Calculated properties

| Crystal | System | Theory | Remark | E_bind (> 0 if bound) relative to interstitial H 6.9 Å into amorphous InGaZn4O7, EF at CBM (a-InGaZn4O7) [eV] |
|---|---|---|---|---|
| an O vacancy with added H near the interface of amorphous Al2O3 on amorphous InGaZn4O7 | 1.0 Å into the amorphous InGaZn4O7 from interface 1 | DFT-HSE06 | one site in one model; a lower structure may be missing; not checked against measurements | -0.27 |